[PBE] Ge5SiN8 (Pm, No. 6): minimum first-shell distance around Si = 1.747 Å, longest Si–X distance (X = first-shell neighbor) = 1.794 Å
[PBEsol] Li4SiGeO6 (Cm, No. 8): minimum first-shell distance around Si = 1.609 Å, longest Si–X distance (X = first-shell neighbor) = 1.700 Å
[PBE] Co4HfZrSi4 (C2/m, No. 12): minimum first-shell distance around Si = 2.243 Å, longest Si–X distance (X = first-shell neighbor) = 2.343 Å
[r2SCAN] SiO2 (Cc, No. 9): minimum first-shell distance around Si = 1.603 Å, longest Si–X distance (X = first-shell neighbor) = 1.616 Å
[r2SCAN] Ta5Pt3Si8 (Pm, No. 6): minimum first-shell distance around Si = 2.355 Å, longest Si–X distance (X = first-shell neighbor) = 3.076 Å
[PBE] SnSiO4 (C2, No. 5): minimum first-shell distance around Si = 1.623 Å, longest Si–X distance (X = first-shell neighbor) = 1.641 Å
[PBEsol] Pd3Co3Si2Ge (Pm): minimum first-shell distance around Si = 2.198 Å, longest Si–X distance (X = first-shell neighbor) = 2.732 Å
[PBEsol] Mg2GeSiN4 (P2_1, No. 4): minimum first-shell distance around Si = 1.748 Å, longest Si–X distance (X = first-shell neighbor) = 1.767 Å
[PBEsol] Sn2GeSi5 (Cm, No. 8): minimum first-shell distance around Si = 2.371 Å, longest Si–X distance (X = first-shell neighbor) = 2.568 Å
[r2SCAN] ZrTi6PtSi8 (Pm, No. 6): minimum first-shell distance around Si = 2.402 Å, longest Si–X distance (X = first-shell neighbor) = 3.209 Å
[PBE] Co3Ni2Si10 (C2/m, No. 12): minimum first-shell distance around Si = 2.294 Å, longest Si–X distance (X = first-shell neighbor) = 2.723 Å
[PBEsol] WMoSi4 (P2, No. 3): minimum first-shell distance around Si = 2.549 Å, longest Si–X distance (X = first-shell neighbor) = 2.674 Å